Calculated properties

At the DFT (LDA) level, LiAgO [F-43m, cubic] shows a formation energy of -0.80 eV atom⁻¹.

According to SevenNet-0+D3(BJ) (machine-learned potential), Hf2SnS5Se [P3m1] has a lowest Γ-point phonon frequency excluding acoustic modes (imaginary reported as negative) of 20.97 cm⁻¹.